{"compound": "BiSbS3", "space_group": "Pnma", "system": "sheet, 2 layers", "method": "RPBE+D3", "calculated band gap [eV]": 1.4}
{"compound": "HfZrCN", "space_group": "R3m", "system": "(11-20) surface, 6.5 Å film", "method": "DFT-PBEsol", "density of states within about 0.2 eV of the Fermi level [states/eV per atom]": 0.481}
{"compound": "HfNb3Al2C2", "space_group": "P3m1", "method": "DFT-PBE", "lattice constant a [Å]": 3.149, "lattice constant c [Å]": 14.07}
{"compound": "LaNi2As2", "space_group": "P4/nmm", "system": "(100) surface, 8.4 Å film", "method": "DFT-PBEsol", "mean distance to the nearest neighbour [Å]": 2.454, "distance between the film's outermost nuclei [Å]": 6.856, "shortest distance between two atoms [Å]": 2.314}
{"compound": "TiTaAl4(010) surface", "space_group": "No. 38", "system": "7.7 Å film", "method": "DFT (LDA)", "surface energy [J/m2]": 2.0}
{"compound": "Hf3C2N(001) surface", "space_group": "No. 71", "system": "14.5 Å film", "method": "DFT-PBEsol", "mean distance to the nearest neighbour [Å]": 2.231, "distance between the film's outermost nuclei [Å]": 12.87, "shortest distance between two atoms [Å]": 2.146}
{"compound": "Ni2ZnGa", "system": "(110) thin film, about 8 Å thick, with Pb for the outermost Ga", "method": "DFT-r2SCAN", "density of states within about 0.2 eV of the Fermi level [states/eV per atom]": 0.562}
{"compound": "Si7C", "space_group": "No. 115", "system": "O-on-C substitution (O_C), 1 in 4", "method": "DFT-r2SCAN", "density of states within about 0.4 eV of the Fermi level [states/eV per atom]": 0.026}
{"compound": "BaPtP", "space_group": "No. 198", "system": "Rb-on-Ba substitution (Rb_Ba), 1 in 8", "method": "DFT-PBE", "substitution energy [eV]": 1.6}
{"compound": "SrTaNb2C6", "space_group": "No. 8", "method": "DFT-PBE", "volume [Å³/atom]": 13}
{"compound": "GaS", "space_group": "R-3m", "system": "neutral S vacancy, under +2.4% of biaxial strain in the (0001) plane, 52-atom cell, S-rich", "method": "PBEsol+D3", "remark": "doubtful: it includes the strain energy of another functional's geometry", "formation energy [eV]": 3.5}
{"compound": "Na3AsSe3", "space_group": "No. 198", "method": "PBEsol0", "calculated widest gap near the Fermi level [eV]": 3.674, "calculated gap between filled and empty levels [eV]": 3.674}